Calculated properties

Formula; Symmetry; Method; Remark; net spin moment [μ_B/atom]
neodymium nitride Nd2N; R-3m; rev-vdW-DF2; "4f moments left out; the magnetic order is undecided"; 0.23